DFT results

monoclinic K3NaAu2As2 [Pm, no. 6] | PET-OMAD-S (machine-learned potential) | volume: 27.2 Å³/atom